Simulation summary

| compound | system | method | remark | doping-induced shift of the lowest VBM-derived level [eV] | spectral weight of the lowest sublevel of the split valence band edge [%] | shift of the second-lowest VBM sublevel (doped − undoped) [eV] | spectral weight w of the second-lowest-lying state split from the VB edge [%] |
|---|---|---|---|---|---|---|---|
| F-43m CdTe containing 2.3×10²⁰ cm⁻³ of As_Te defects (1.56% of Te sites) | neutral dopants in a periodic supercell, lattice constants fixed at the undoped r2SCAN+rVV10 values, without SOC | TASK on r²SCAN geometries | not checked against measurements | -0.251 | 10 | 0.060 | 90 |